We ran HSE06 on an interstitial Ni atom in hexagonal GaN (charge +1, spin 1/2, about Cs symmetry, nucleus: Ga with 4 N at 1.94 to 1.95 Å, 3.92 Å from the atom with the most spin, mean of 2 alike) (remark: the isotropic part lacks core polarization) and found that its smallest-magnitude principal value of the ⁶⁹Ga hyperfine tensor is 51.2 MHz, its intermediate-magnitude principal value of the ⁶⁹Ga hyperfine tensor is 51.3 MHz and its largest-magnitude principal value of the ⁶⁹Ga hyperfine tensor is 63.5 MHz.